First-principles data

[r2SCAN] thiospinel CuV2S4(111) surface, terminated by V over Cu and, on the other side, terminated by Cu over 4 S: average surface energy = 0.84 J/m², mean surface stress (f_xx + f_yy)/2 (tension positive) = -0.1 N/m
[r2SCAN] SrAg2InGe(103) surface [Imm2], terminated by a half-occupied layer of In over Ge and, on the other side, terminated by a half-occupied layer of In over 2 Ag: average surface energy = 0.80 J/m², mean surface stress (f_xx + f_yy)/2 (tension positive) = 0.6 N/m
[r2SCAN] BeSiAsP(001) surface [Cc], terminated by a half-occupied layer of BeSi over AsP: average surface energy = 1.45 J/m², E_CBM − E_SS (lowest unoccupied surface state) = 0.74 eV, mean surface stress (f_xx + f_yy)/2 (tension positive) = 1.6 N/m
[r2SCAN] MoGa4(110) surface [Im-3m], terminated by 2 Ga over MoGa2 and, on the other side, terminated by MoGa2 over 2 Ga: average surface energy = 1.50 J/m², mean surface stress (f_xx + f_yy)/2 (tension positive) = -0.1 N/m
[r2SCAN] Sc2AuGa2(110) surface [P4/mbm], terminated by Ga over Sc and, on the other side, terminated by Sc2Ga2 over Ga: average surface energy = 1.60 J/m², mean surface stress (f_xx + f_yy)/2 (tension positive) = 1.0 N/m
[r2SCAN] Ba2Cu3O5 [Immm], (011) surface, ending in half a plane of Ba over O: average surface energy = 0.90 J/m², mean surface stress (f_xx + f_yy)/2 (tension positive) = 1.1 N/m
[r2SCAN] CuNiS2(021) surface [Cmc2_1], terminated by a half-occupied layer of S over Cu and, on the other side, terminated by a half-occupied layer of S over NiS: average surface energy = 0.63 J/m², mean surface stress (f_xx + f_yy)/2 (tension positive) = 0.6 N/m
[r2SCAN] Au2HfAl [Fm-3m], (111) surface, ending in Al over Au and, on the other side, ending in Au over Hf: average surface energy = 1.27 J/m², mean surface stress (f_xx + f_yy)/2 (tension positive) = 3.0 N/m
[r2SCAN] Ba4Ag3Ga(010) surface [Pmm2], terminated by Ba2AgGa over Ba2Ag2 and, on the other side, terminated by Ba2Ag2 over Ba2AgGa: average surface energy = 0.49 J/m², mean surface stress (f_xx + f_yy)/2 (tension positive) = 0.4 N/m
[r2SCAN] Ca4Fe9O17(100) surface [C2], terminated by a half-occupied layer of O over FeO and, on the other side, terminated by a half-occupied layer of O over Ca: average surface energy = 1.24 J/m², mean surface stress (f_xx + f_yy)/2 (tension positive) = 0.5 N/m
[r2SCAN] BaRhRuO6 [P312], (10-11) surface, ending in 2 O over Ru and, on the other side, ending in 2 O over Rh: average surface energy = 0.68 J/m², mean surface stress (f_xx + f_yy)/2 (tension positive) = 0.2 N/m
[r2SCAN] CuHg2GaS4 [I-4], (101) surface, ending in half a plane of S over Hg, S and Ga and, on the other side, ending in half a plane of S over Hg, S and Cu: average surface energy = 0.54 J/m², mean surface stress (f_xx + f_yy)/2 (tension positive) = -0.1 N/m
[r2SCAN] Sc2Ni(100) surface [Fd-3m], terminated by 4 Sc over Sc and, on the other side, terminated by Sc over 2 Ni: average surface energy = 1.53 J/m², mean surface stress (f_xx + f_yy)/2 (tension positive) = 1.6 N/m
[r2SCAN] Mg2ZnS3(33-1) surface [Cc], terminated by Mg2ZnS3 over Mg2ZnS3: average surface energy = 0.63 J/m², occupied surface-state energy referenced to the valence band top = 0.12 eV, mean surface stress (f_xx + f_yy)/2 (tension positive) = 0.1 N/m
[r2SCAN] Rh6Sn4B(10-11) surface [P6_3/mmc], terminated by B over Rh and, on the other side, terminated by Rh over Sn: average surface energy = 1.47 J/m², mean surface stress (f_xx + f_yy)/2 (tension positive) = 1.2 N/m
[r2SCAN] Mg4PdPt2Ag(01-12) surface [R-3m], terminated by a half-occupied layer of PdAg over 2 Mg: average surface energy = 1.26 J/m², mean surface stress (f_xx + f_yy)/2 (tension positive) = 1.7 N/m
[r2SCAN] LaMgPtGe2 [I-4m2], (001) surface, ending in half a plane of Ge over La and, on the other side, ending in half a plane of Ge over MgPt: average surface energy = 1.10 J/m², mean surface stress (f_xx + f_yy)/2 (tension positive) = 1.3 N/m
[r2SCAN] LaRhGe3 [I4mm], (001) surface, ending in La over Ge and, on the other side, ending in Rh over 2 Ge: average surface energy = 1.40 J/m², mean surface stress (f_xx + f_yy)/2 (tension positive) = 0.4 N/m
[r2SCAN] CaRh2Sn2(001) surface [P4/nmm], terminated by a half-occupied layer of Ca over Sn and, on the other side, terminated by a half-occupied layer of Ca over Rh: average surface energy = 1.08 J/m², mean surface stress (f_xx + f_yy)/2 (tension positive) = 1.0 N/m
[r2SCAN] TmMnGe(10-10) surface [P-62m], terminated by Tm over Ge: average surface energy = 1.53 J/m², mean surface stress (f_xx + f_yy)/2 (tension positive) = 0.7 N/m
[r2SCAN] Mg4Ir7As6 [Im-3m], (111) surface, ending in 3 As over Mg4Ir6 and, on the other side, ending in Ir over 3 As: average surface energy = 1.09 J/m², mean surface stress (f_xx + f_yy)/2 (tension positive) = 1.7 N/m
[r2SCAN] CaPt2Ge2(101) surface [P4/nmm], terminated by PtGe over PtGe and PtGe and, on the other side, terminated by 2 Ca over PtGe: average surface energy = 0.98 J/m², mean surface stress (f_xx + f_yy)/2 (tension positive) = 1.1 N/m
[r2SCAN] Li3PrBi2(01-11) surface [P-3m1], terminated by Li over Li and Bi and, on the other side, terminated by Li over Bi: average surface energy = 0.54 J/m², mean surface stress (f_xx + f_yy)/2 (tension positive) = 0.4 N/m
[r2SCAN+U] CoMnO3 [R-3], (01-12) surface, ending in O over O and Co: average surface energy = 1.43 J/m², E_CBM − E_SS (lowest unoccupied surface state) = 0.59 eV, mean surface stress (f_xx + f_yy)/2 (tension positive) = 1.5 N/m